DFT results

Task: estimate the r2SCAN result for Pt2La3 (R-3).
Answer: unscreened intraband plasma energy 2.11 eV, lowest plasmon frequency 11.49 eV, Q_LSP (−ε′/ε″) at 633 nm 0.64, solar absorptance of an opaque sample 39 %, luminous transmittance of a 10 nm thick film 37 % and width of the hyperbolic region 0.00 eV

Q: What does r2SCAN give for Zn4Ga4Al (I4/mmm)?
A: The ⟨V_Bader⟩(Zn) is 14.9 Å^3, the ⟨V_Bader⟩(Ga) is 17.5 Å^3 and the ⟨V_Bader⟩(Al) is 13.3 Å^3.